DFT results

Calculations on KAgSe (P4/nmm) with HSE06 hybrid DFT yield a calculated direct band gap of 1.43 eV. With DFT (PBE), we obtain for Cs2AuTaSe4 (Fddd) a mass density of 5.44 g cm⁻³, a decomposition energy ΔE_d (compound minus competing phases) of -28 meV atom⁻¹ and a cohesive energy of 3.84 eV atom⁻¹. With r2SCAN meta-GGA, we obtain for KYBeF6 (P2_1/m) a magnetic moment of 0.00 μ_B/atom. With r2SCAN+rVV10, we obtain for SrCr(BO3)2 (R-3) a modulus of elasticity in shear of 54 GPa and a Young's modulus of elasticity of 143 GPa. With DFT (PBE), we obtain for Pt4B3 (Cm) a modulus of elasticity in shear of 47 GPa and a Young's modulus of elasticity of 132 GPa. With r2SCAN meta-GGA, we obtain for Ni2PdSe3 (P6_3/mcm) a magnetic moment of 0.00 μ_B/atom. Calculations on Rb2CuAs (Cmcm) with HSEsol yield a heat of formation of -0.38 eV atom⁻¹. Measurements on Ag2O (Pn-3m) find a formation enthalpy of -0.107 eV/atom (298.15 K). Calculations on silver oxide (I4_1/amd) with DFT (PBE) yield a heat of formation of -0.02 eV atom⁻¹.